Crystal	Space group	Theory	Optical dielectric constant
NaAlSe2	I-42d	r2SCAN meta-GGA	4.37